free-standing (001) slab of polar orthorhombic (Pca21) HfO2 with 6 cation layers, P ∥ c, 1×2 supercell of area 52 Å², 2 OH⁻/H⁺ adsorbate pairs on the +/− polar faces, 2 Sm on Hf sites plus 1 V_O, dopants in the first cation layer at the + face by LDA on r²SCAN+rVV10 geometries (remark: not checked against measurements; includes a lasting rearrangement of the host) -> solution energy (taking up bixbyite Sm2O3 and giving off monoclinic HfO2) -0.535 eV per Sm